Simulation summary

- gaseous MoO2Cl2(thf)⁻, doublet, in loosely held pieces, anion of: dichlorodioxo(tetrahydrofuran)molybdenum: ωB97X-D3(BJ) Hirshfeld charge on Mo 0.67 e, partial charge per Cl atom (Hirshfeld) -0.33 e, Hirshfeld spin population on the Mo atom 0.79, Hirshfeld spin population ρ_spin of each Cl 0.07